{"compound": "hexagonal YLaCl6", "space_group": "P-6", "system": "+3% biaxial strain in the (0001) plane, other dimensions held", "method": "PBE", "energy difference ΔE with respect to the unstrained lattice [meV per atom]": 8.703, "average of the two in-plane principal stresses (tension taken as positive) [GPa]": 1.614}
{"compound": "monoclinic ScGaO3", "space_group": "C2/m", "system": "+2.25% shear strain between [001] and [010]", "method": "PET-OMat-S (machine-learned potential)", "energy difference ΔE with respect to the unstrained lattice [meV per atom]": 1.096, "shearing stress (τ) [GPa]": 1.251}
{"compound": "L12 lanthanum tristannide", "space_group": "Pm-3m", "system": "+0.75% uniaxial strain along [001]", "method": "PET-MAD-S 1.6 (machine-learned potential)", "energy difference ΔE with respect to the unstrained lattice [meV per atom]": 0.265, "applied uniaxial stress (σ > 0 for tension) [GPa]": 0.357}
{"compound": "tetragonal CeRu2Si2", "space_group": "I4/mmm", "system": "-3% uniaxial strain along [100], other dimensions held", "method": "PET-OMat-S (machine-learned potential)", "energy difference ΔE with respect to the unstrained lattice [meV per atom]": 11.09, "applied uniaxial stress (σ > 0 for tension) [GPa]": -6.985}
{"compound": "HgZnSSe", "space_group": "R3m", "system": "-3.6% uniaxial strain along [0001], other dimensions held", "method": "PBE", "energy difference ΔE with respect to the unstrained lattice [meV per atom]": 10.99, "applied uniaxial stress (σ > 0 for tension) [GPa]": -3.743}
{"compound": "CaCu5-type LaNi5", "space_group": "P6/mmm", "system": "+0.8% biaxial strain in the (0001) plane", "method": "PET-OMat-S (machine-learned potential)", "energy difference ΔE with respect to the unstrained lattice [meV per atom]": 1.251, "average of the two in-plane principal stresses (tension taken as positive) [GPa]": 1.757}
{"compound": "Cu2ZnSnS4", "space_group": "I-4", "system": "+2% biaxial strain in the (001) plane, other dimensions held", "method": "PBE+D3(BJ)", "energy difference ΔE with respect to the unstrained lattice [meV per atom]": 7.441, "average of the two in-plane principal stresses (tension taken as positive) [GPa]": 3.084}
{"compound": "orthorhombic TaNbO5", "space_group": "Pmc2_1", "system": "+2.4% biaxial strain in the (010) plane", "method": "PET-MAD-S 1.6 (machine-learned potential)", "energy difference ΔE with respect to the unstrained lattice [meV per atom]": 7.457, "average of the two in-plane principal stresses (tension taken as positive) [GPa]": 3.298}